DFT results

formula	space group	system	method	result
monoclinic CuInO8W2	#15	+0.5% biaxial strain in the (001) plane	DFT-PBEsol	longest Cu–X distance (X = first-shell neighbor) 2.361 angstrom; (001) out-of-plane strain -0.406 %
orthorhombic CuCl2 (cupric chloride)	#58	-1% biaxial strain in the (010) plane	rev-vdW-DF2	longest Cu–X distance (X = first-shell neighbor) 2.262 angstrom; (010) out-of-plane strain 0.983 %